Crystal, Space group, System, Functional, Remark, Result
Ca3AsP2, P-62m, -, r²SCAN, -, lattice constant a 7.723 Å; lattice constant c 5.781 Å
tetragonal Sn3Pd12Ca, P4/mmm, "Pb_Sn (site 2 of 2), 1 of 6 replaced", PBEsol, -, density of states within about 0.4 eV of the Fermi level 0.558 states/eV per atom
tetragonal BiSr2F2, I4/mmm, -, SOGGA, -, density of states within about 0.2 eV of the Fermi level 0.145 states/eV per atom
Ti3Ru2, P4/mmm, "neutral Ti vacancy (site 4 of 4), 40-atom cell, Ru-rich", r²SCAN, -, formation energy 2.1 eV
monoclinic Ge7Si5, Pm, "Si_i^{×}, supercell size: 24 atoms, chemical potential limit: Ge-rich", PBEsol, -, formation energy 3.3 eV
tetragonal Ac2MgO4, I4/mmm, "V_Ac^{×}, supercell of 35 atoms", MS-PBEl, -, net spin moment of the cell 3 μB; largest spin moment on one atom 0.279 μB
tetragonal RhIr4La2Ge3, P-4m2, -, HSE12s, -, density of states within about 0.4 eV of the Fermi level 0.420 states/eV per atom
(100)-oriented tetragonal Pd3Pt4Sb surface, I4/mmm, 9.9 Å thick film, r²SCAN, -, mean distance to the nearest neighbour 2.735 Å; distance between the film's outermost nuclei 8.299 Å; shortest distance between two atoms 2.660 Å
(001)-oriented cubic ZnO2 surface, -, 4.9 Å thick film, PBEsol, -, ionization energy 5.4 eV
tetragonal AlNbHf2, P4/mmm, "Nb_Hf^{×}, supercell size: 32 atoms, reference: pure elements", PBEsol, -, formation energy 0.1 eV
(100)-oriented tetragonal AlPd2LaMg surface, P4/nmm, 12.8 Å thick film, WC, -, computed band gap 0.0 eV
orthorhombic FeTl3Cl5, Fmmm, "Mn_Tl (9-fold site), 1 of 12 replaced", HSE06, doubtful, computed widest gap near the Fermi level 1.996 eV
(001)-oriented tetragonal SnLi2F6 surface, P42/mnm, 13.8 Å thick film, MS-PBEl, doubtful: it includes the strain energy of another functional's geometry, surface energy 0.2 J/m2
orthorhombic Ga4Au3Sr2Sb, C222, -, r²SCAN, -, density of states within about 0.4 eV of the Fermi level 0.361 states/eV per atom
trigonal CoS2O6F2, P-3, "two-dimensional structure, 1-layer slab", rVV10, -, cleavage energy 0.2 J/m2
monoclinic Pb3SSeTe, C2/m, -, r²SCAN, -, volume 30 Å³/atom